Calculations on Pd at the fcc Cu Σ19(331)[1-10] symmetric tilt grain boundary (Cu substitutional site, 1.8 Å off the boundary plane, 1 solute/1.11 nm²) with r2SCAN meta-GGA (remark: this method missed its lab check) yield an E_seg vs. substitutional solute in bulk Cu (E_seg < 0: segregation favored) of 0.03 eV.